First-principles data

Q: What does DFT (r2SCAN) give for the (011) surface of SrHf15O31 in P1?
A: The E_surf is 1.17 J m⁻².